First-principles data

Task: estimate the DFT (PBEsol) result for MnNi₂Pt₉ (space group #164).
Answer: energy of mixing from MnPt3 and NiPt3 in the Pm-3m structure 6.556 meV/atom, Poisson's ratio (Hill average) 0.331, longitudinal speed of sound in a polycrystal 4.585 km/s, transverse speed of sound in a polycrystal 2.306 km/s and elastic Debye temperature 318.1 K